[HSE06] PbAuCl2F (Cmme): net spin moment = 0.00 μ_B/atom
[r2SCAN+U] K₃Cr₄F₁₂ (Amm2, #38): net spin moment = 0.79 μ_B/atom
[r2SCAN+rVV10] Zn(HSeO₃)₂·2H₂O (P2₁/c, #14): net spin moment = 0.00 μ_B/atom
[r2SCAN+rVV10] Hf₃TeSe₂S₃ (Cc, #9): net spin moment = 0.00 μ_B/atom
[r²SCAN] NaBH₄ (P6₃mc, #186): net spin moment = 0.00 μ_B/atom
[r²SCAN] Pt₂B (Fm-3m, #225): net spin moment = 0.00 μ_B/atom
[r²SCAN] CdCr2Te4 (Fd-3m): net spin moment = 0.86 μ_B/atom
[r²SCAN] Cs4KBr5 (R-3m): net spin moment = 0.00 μ_B/atom
[GGA-PBEsol] Zr₈CuCd (P4/mmm, #123): net spin moment = 0.00 μ_B/atom
[r²SCAN] AlHTe (Immm, #71): net spin moment = 0.00 μ_B/atom
[r²SCAN] CrSiP2 (C2): net spin moment = 0.00 μ_B/atom
[r2SCAN+rVV10] Re₃S₄Br (P-1, #2): net spin moment = 0.00 μ_B/atom
[GGA-PBE] AgAuF₈ (R-3, #148): net spin moment = 0.00 μ_B/atom
[r²SCAN] CsTl2Cl6 (F-43m): net spin moment = 0.11 μ_B/atom
[GGA-PBE] Mn3O2S (C2221): net spin moment = 0.00 μ_B/atom
[r2SCAN+rVV10] Rb₃AuO₂ (P4₂/mnm, #136): net spin moment = 0.00 μ_B/atom
[r²SCAN] TlSbB₂O₆ (Ama2, #40): net spin moment = 0.00 μ_B/atom
[r2SCANh] LiMgP7 (P213): net spin moment = 0.00 μ_B/atom
[GGA-PBE] LaOsP (P2₁3, #198): net spin moment = 0.00 μ_B/atom
[r²SCAN] LiTaSiO5 (Cc): net spin moment = 0.00 μ_B/atom
[r²SCAN] ZrTaIr₆ (Fm-3m, #225): net spin moment = 0.00 μ_B/atom
[r2SCAN+rVV10] Pb₂MgBr₂F₄ (P4mm, #99): net spin moment = 0.00 μ_B/atom
[r2SCAN+rVV10] SiH₃Cl (Cmc2₁, #36): net spin moment = 0.00 μ_B/atom
[r²SCAN] PrAu5Zn (I-4m2) (remark: 4f moments left out): net spin moment = 0.00 μ_B/atom
[r2SCAN+U] Mn₂WO₆ (P312, #149): net spin moment = 0.22 μ_B/atom
[r²SCAN] LiMn₃S₄ (I-42m, #121): net spin moment = 0.00 μ_B/atom
[r²SCAN] CaLaCuO₄ (I4mm, #107): net spin moment = 0.00 μ_B/atom
[GGA-PBE] TlAgSe (Pnma): net spin moment = 0.00 μ_B/atom
[r²SCAN] RbCaN (P4/nmm, #129): net spin moment = 0.00 μ_B/atom
[r2SCAN+rVV10] SrZnOS (P63mc): net spin moment = 0.00 μ_B/atom
[r2SCAN+U] Cr₂NCl₃ (P2₁/m, #11): net spin moment = 0.00 μ_B/atom
[r²SCAN] YAuTl (P-62m, #189): net spin moment = 0.00 μ_B/atom